DFT-LDA gives hexagonal-diamond germanium in P63/mmc, hexagonal (under biaxial strain of +1.5% in the (11-20) plane) a strain energy Es of 4.788 meV per atom and a mean in-plane stress σ∥ (positive = tensile) of 2.370 GPa.

EAM (force field) predicts that Ag5Cu in Cmmm, orthorhombic ((001) in-plane biaxial strain of +3%, no out-of-plane cell relaxation) has a strain energy Es of 18.62 meV per atom and a mean in-plane stress σ∥ (positive = tensile) of 5.631 GPa.

SevenNet-l3i5 (machine-learned potential) predicts that RhSn in Pnma (+1.2% biaxial strain in the (100) plane) (remark: doubtful: it relaxed to a cell whose proportions differ from the given one's by over 8%) has a strain energy Es of 1.691 meV per atom and a mean in-plane stress σ∥ (positive = tensile) of 1.191 GPa.

rVV10 predicts that C7H8N4S in P21 (-3% biaxial strain in the (001) plane, other dimensions held) has a strain energy Es of 2.235 meV per atom and a mean in-plane stress σ∥ (positive = tensile) of -1.427 GPa.

r2SCAN meta-GGA gives Hg4SeTe4Zn in I-4m2, tetragonal (under biaxial strain of +1% in the (001) plane) a strain energy Es of 0.821 meV per atom and a mean in-plane stress σ∥ (positive = tensile) of 0.402 GPa.

MACE-MPA-0+D3(BJ) (machine-learned potential) predicts that beta-germanium(IV) nitride in P63/m, hexagonal (under biaxial strain of +1% in the (11-20) plane) has a strain energy Es of 2.075 meV per atom and a mean in-plane stress σ∥ (positive = tensile) of 2.731 GPa.

PET-OMat-S (machine-learned potential) predicts that Hf2IrSi2 in P4/mbm, tetragonal (under +1.5% shear between [100] and [001]) has a strain energy Es of 1.252 meV per atom and a stress in shear of 1.654 GPa.

DFT-LDA gives GePbSe4Sr in Ama2, orthorhombic (under +2.4% shear between [100] and [010]) a strain energy Es of 0.752 meV per atom and a stress in shear of 0.377 GPa.